Simulation summary

Compound & Space group & Method & V/N [Å³/atom] \\
\hline
InGa3N4 & Pmm2, orthorhombic & PET-OMat-S+D3(BJ) (machine-learned potential) & 12.5 \\